K3Ce2AcS6 (C2/m, #12) was studied in r2SCAN+rVV10, where its abs(m_spin) on Ce (SOC) equals 0.99 μB.

Within r2SCAN+rVV10, C7H3NO4Pb (P21/c) is found to have a b-axis electron effective mass of 4.5 m_e, a conduction-band effective mass at 25° from [101] of 8.7 m_e and a conduction-band effective mass at 13° from [10−1] of 16 m_e.

(NH4)2CuCl4·2H2O (P42/mnm) was studied in r2SCAN+rVV10, where its dNN(H–O) equals 0.99 angstrom, its dNN(N–H) equals 1.03 angstrom, its dNN(Cu–O) equals 1.93 angstrom and its dNN(H–Cl) equals 2.08 angstrom.

Within r²SCAN, ScPt9Al2 (P4/mmm, #123) is found to have a mean Bader atomic volume of scandium of 9.0 Å3, a mean Bader atomic volume of platinum of 17.9 Å3 and a mean Bader atomic volume of aluminum of 5.2 Å3.

Within r²SCAN, Ag2GeF6 (P21/c, #14) is found to have an effective mass of holes at 8° to the ab-plane normal of 6.0 m_e, a mh* along b of 14 m_e and a mh* (8° from a) of 40 m_e.

Within r²SCAN, KRaYB6O12 (R3, #146) is found to have a ΔE(VB1–VB2) of 0.12 eV.

YMg11Ni (C2/m) was studied in r²SCAN, where its wavelength of the reflectance dip equals 610 nm and its reflectance at the dip minimum equals 70 %.

K2Pu2O7 (C2/c) was studied in r²SCAN, where its saturation magnetisation μ_0M_s equals 0.26 T.

Within r2SCAN+U shifted to the HSE06 gap, Ba2ScMoO6 (I4/mmm, #139) is found to have an ordinary refractive index at 589 nm of 2.37 and a refractive index n in the crystallographic c direction at λ = 589 nm of 2.40.

Ba2SrAg3Bi4 (P-4m2, #115) was studied in r2SCAN+rVV10, where its interband ε2 at 3 eV equals 12 and its interband ε2 at 5 eV equals 5.6.

BiZrCl2 (P-1, #2) was studied in r2SCAN+rVV10 shifted to the HSE06 gap, where its refractive index in the long-wavelength limit equals 3.52, its ε∞ equals 12.4, its optical birefringence (λ → ∞) equals 1.809, its optical anisotropy Δn (589 nm) equals 0.748, its direct absorption edge (α = 1 μm⁻¹) equals 0.93 eV and its calculated absorption onset relative to the band gap equals 0.15 eV.

Hf2Pt2Cu2InAl (P-4m2, #115) was studied in r²SCAN, where its Vzz(Cu) equals 0.93 ×10²¹ V/m², its Cu-site field-gradient asymmetry parameter equals 0.55, its Cu quadrupolar coupling constant CQ (absolute value) equals 4.93 MHz, its highest nuclear quadrupole resonance frequency of copper equals 2.59 MHz, its Vzz(In) equals 0.64 ×10²¹ V/m² and its In-site field-gradient asymmetry parameter equals 0.00.

Within r2SCAN+rVV10 shifted to the HSE06 gap, Rb2LiGdI6 (Fm-3m) is found to have a direct absorption edge (α = 10 μm⁻¹) of 4.84 eV, a direct contribution to the absorption coefficient at 589 nm of 0.00 per μm and a limiting efficiency of a 0.5-micrometre-thick solar cell based on the direct absorption spectrum of 0.2 %.

C9H7N5 (P-1, #2) was studied in r2SCAN+rVV10 shifted to the HSE06 gap, where its refractive index n for 589 nm light polarised at 53° to the c axis equals 1.64, its refractive index at 589 nm for light polarized at 26° to a equals 1.86 and its index of refraction at 589 nm along a principal axis tilted 35° from b equals 2.01.

Ni2Se3 (R-3c, #167) was studied in r²SCAN, where its E_f equals -0.30 eV atom⁻¹.

Within r2SCAN+rVV10, BN2S2OF7 (P21/m, #11) is found to have a formation energy relative to the convex hull of 255 meV atom⁻¹, an E_coh per atom of 3.94 eV atom⁻¹ and a D_calc of 2.52 g cm⁻³.

Ag3BrCl3 (P21/m, #11) was studied in r2SCAN+rVV10, where its CIE 1976 lightness equals 34, its color coordinate a* equals 38, its b* equals 4 and its C*ab equals 38.

Within r2SCAN+U, CaMo(BO3)2 (C2/c, #15) is found to have a formation energy relative to the convex hull of 67 meV atom⁻¹ and a D_calc of 3.80 g cm⁻³.

Within r²SCAN, BaIr2Si2 (P21/c, #14) (remark: metallic, and in good metals electrons carry most of the heat) is found to have a Pugh's ductility index (B/G) of 2.61, a speed of sound (longitudinal) of 4.57 km/s, a shear-wave speed cs of 2.30 km/s, a vm of 2.58 km/s, a θD of 280 K and a κph,min of 0.68 W/(m K).

LaCoN3 (Cmmm) was studied in HSE06, where its calculated band gap Eg equals 0.00 eV.

C15H19NO4 (P-1, #2) was studied in r2SCAN+rVV10, where its calculated band gap Eg equals 3.54 eV.

Within r²SCAN, Na2NpO2Cl4 (C2/m, #12) is found to have an average volume per atom of 23.1 Å³ per atom.

Within r²SCAN, Ti4Pt2Ga5 (P2/m, #10) is found to have an average volume per atom of 15.8 Å³ per atom.

Cs2Tl2CaCl6 (C2/m) was studied in r2SCAN+rVV10, where its dNN(Ca–Cl) equals 2.73 angstrom, its dNN(Tl–Cl) equals 3.06 angstrom and its dNN(Cs–Cl) equals 3.38 angstrom.